r2SCAN run on LaTi₃O₇ (space group P2₁/m, no. 11), Cl on the O site (site 5 of 7), on 1 of 28 sublattice sites finished: a-axis length = 6.454 angstrom, unit cell dimension b = 3.951 angstrom, c = 10.51 angstrom, mean distance between the dopant and its 3 nearest neighbours = 2.423 angstrom, change in cell volume per atom = 2.292 %